DFT results

When the (100) surface of MgAuZn2 in I-4m2 (12.2 Å film) is calculated with DFT (r2SCAN), the average nearest-neighbor distance is 2.732 angstrom, the separation of the film's two opposite outermost atomic planes is 10.49 angstrom and the minimum interatomic distance is 2.685 angstrom.
We ran DFT (r2SCAN) on a (10-11)-oriented surface of dihafnium sulfide in P6_3/mmc (film thickness 5.6 Å) and found that its average nearest-neighbor distance is 2.553 angstrom, its separation of the film's two opposite outermost atomic planes is 4.583 angstrom and its minimum interatomic distance is 2.504 angstrom.
When a (11-20)-oriented surface of Fe2CoNi3 in P-3m1 (film thickness 4.9 Å) is calculated with DFT (PBEsol), the average nearest-neighbor distance is 2.374 angstrom, the separation of the film's two opposite outermost atomic planes is 3.661 angstrom and the minimum interatomic distance is 2.336 angstrom.
We ran DFT (r2SCAN) on a (11-20)-oriented surface of MgCuAs in P3m1 (film thickness 4.1 Å) and found that its average nearest-neighbor distance is 2.452 angstrom, its separation of the film's two opposite outermost atomic planes is 2.367 angstrom and its minimum interatomic distance is 2.309 angstrom.
We ran DFT (r2SCAN) on a (100)-oriented surface of BaAuAl2Ge in I4mm (film thickness 6.6 Å) and found that its average nearest-neighbor distance is 2.762 angstrom, its separation of the film's two opposite outermost atomic planes is 4.696 angstrom and its minimum interatomic distance is 2.559 angstrom.
We ran DFT (r2SCAN) on a (10-10)-oriented surface of Rh2Au3Zn4 in P-3m1 (film thickness 7.4 Å) and found that its average nearest-neighbor distance is 2.551 angstrom, its separation of the film's two opposite outermost atomic planes is 6.213 angstrom and its minimum interatomic distance is 2.512 angstrom.
When a (001)-oriented surface of Zr2VMnGe2 in P-4m2 (film thickness 7.1 Å) is calculated with DFT (PBEsol), the average nearest-neighbor distance is 2.576 angstrom, the separation of the film's two opposite outermost atomic planes is 4.619 angstrom and the minimum interatomic distance is 2.523 angstrom.
When a freestanding sheet of TiGeTe4 in Cmc2_1 (2-layer stack) is calculated with r2SCAN+D3(BJ), the average nearest-neighbor distance is 2.690 angstrom, the geometric thickness (center to center of the outermost atoms) is 15.15 angstrom and the mean interlayer d-spacing is 8.017 angstrom.
When a (10-11)-oriented surface of magnesium metagermanate ilmenite (film thickness 16.4 Å) is calculated with hybrid DFT (HSE06), the average nearest-neighbor distance is 1.866 angstrom, the separation of the film's two opposite outermost atomic planes is 15.86 angstrom and the minimum interatomic distance is 1.725 angstrom.
When a (100)-oriented surface of Pt5Cu2Ga in Pbam (film thickness 10.7 Å) is calculated with DFT (r2SCAN), the average nearest-neighbor distance is 2.565 angstrom, the separation of the film's two opposite outermost atomic planes is 9.860 angstrom and the minimum interatomic distance is 2.468 angstrom.
When a (10-10)-oriented surface of CaNi2 in P6_3/mmc (film thickness 8.6 Å) is calculated with DFT (PBEsol), the average nearest-neighbor distance is 2.529 angstrom, the separation of the film's two opposite outermost atomic planes is 7.702 angstrom and the minimum interatomic distance is 2.318 angstrom.
When a (110)-oriented surface of cubic UNi2Sn (film thickness 4.5 Å) is calculated with DFT (PBEsol), the average nearest-neighbor distance is 2.596 angstrom, the separation of the film's two opposite outermost atomic planes is 2.913 angstrom and the minimum interatomic distance is 2.595 angstrom.
We ran DFT (r2SCAN) on a (110)-oriented surface of Heusler VRu2Ga (film thickness 8.4 Å) and found that its average nearest-neighbor distance is 2.472 angstrom, its separation of the film's two opposite outermost atomic planes is 6.827 angstrom and its minimum interatomic distance is 2.437 angstrom.
We ran DFT (PBEsol) on a (110)-oriented surface of CsTiSeS2 in P-1 (film thickness 13.7 Å) and found that its average nearest-neighbor distance is 2.513 angstrom, its separation of the film's two opposite outermost atomic planes is 12.90 angstrom and its minimum interatomic distance is 2.131 angstrom.
When a (001)-oriented surface of pyrite-type iron ditelluride (film thickness 6.2 Å) is calculated with DFT (r2SCAN), the average nearest-neighbor distance is 2.507 angstrom, the separation of the film's two opposite outermost atomic planes is 4.681 angstrom and the minimum interatomic distance is 2.506 angstrom.
When a sheet of WSnS4 in Cm (4 layers) is calculated with r2SCAN+rVV10, the average nearest-neighbor distance is 2.440 angstrom, the geometric thickness (center to center of the outermost atoms) is 21.12 angstrom and the mean interlayer d-spacing is 5.986 angstrom.
When a (110)-oriented surface of Hf2MnRh in Fm-3m (film thickness 6.7 Å) is calculated with DFT (PBEsol), the average nearest-neighbor distance is 2.700 angstrom, the separation of the film's two opposite outermost atomic planes is 4.548 angstrom and the minimum interatomic distance is 2.627 angstrom.
We ran r2SCAN+rVV10 on a freestanding sheet of FeCoPI in Pmm2 (number of layers: 1) and found that its average nearest-neighbor distance is 2.226 angstrom, its geometric thickness (center to center of the outermost atoms) is 2.688 angstrom, its a-axis lattice constant is 3.692 angstrom and its cell length b is 3.755 angstrom.
We ran hybrid DFT (HSE06) on a (001)-oriented surface of aluminium antimonide in P4_2/mnm (film thickness 10.9 Å) and found that its average nearest-neighbor distance is 2.641 angstrom, its separation of the film's two opposite outermost atomic planes is 9.182 angstrom and its minimum interatomic distance is 2.622 angstrom.
We ran DFT (r2SCAN) on a (100)-oriented surface of Ag2Sn in I4/mmm (film thickness 3.6 Å) and found that its average nearest-neighbor distance is 2.827 angstrom, its separation of the film's two opposite outermost atomic planes is 1.680 angstrom and its minimum interatomic distance is 2.820 angstrom.
When a (010)-oriented surface of CuBSe2 in Pna2_1 (film thickness 7.3 Å) is calculated with hybrid DFT (HSE06), the average nearest-neighbor distance is 2.087 angstrom, the separation of the film's two opposite outermost atomic planes is 6.550 angstrom and the minimum interatomic distance is 1.913 angstrom.
When the (100) surface of Pt2PdB in Cmcm (6.7 Å film) is calculated with DFT (r2SCAN), the average nearest-neighbor distance is 2.177 angstrom, the separation of the film's two opposite outermost atomic planes is 4.824 angstrom and the minimum interatomic distance is 2.005 angstrom.
When a (010)-oriented surface of La2FeCoCGe2 in Cm (film thickness 4.0 Å) is calculated with DFT (PBEsol), the average nearest-neighbor distance is 2.141 angstrom, the separation of the film's two opposite outermost atomic planes is 2.746 angstrom and the minimum interatomic distance is 1.715 angstrom.
When a (311)-oriented surface of bcc chromium metal (film thickness 11.5 Å) is calculated with DFT (r2SCAN), the average nearest-neighbor distance is 2.330 angstrom, the separation of the film's two opposite outermost atomic planes is 10.64 angstrom and the minimum interatomic distance is 2.132 angstrom.